| Compound | Case | Theory | Remark | Log10 of the reaction probability per collision from the gas (300 °C, if the layer doesn't block it) |
|---|---|---|---|---|
| bond-breaking step MoO2Cl2* → MoOCl2* + O* on chlorine-precovered molybdenum (110), 8.0 Cl nm⁻² | 1.12 nm² cell | harmonic transition-state theory on rev-vdW-DF2 | this method missed its lab check on clean surfaces' barriers; the saddle has no imaginary mode on a rigid slab; the layer rearranges into a higher form than its reference, and a lower one may exist; may be too fast, as any rise to the separated fragments isn't counted | -0.3 |
| reaction Ru(C2H5)Cp(CO)2* → RuCp(CO)2* + C2H5* on Ru(0001) precovered with 10.1 O per nm² | 1.59 nm² cell | harmonic transition-state theory on RPBE//rev-vdW-DF2 | any barrier to entering the layer is left out; may be too fast, as any rise to the separated fragments isn't counted | -22.4 |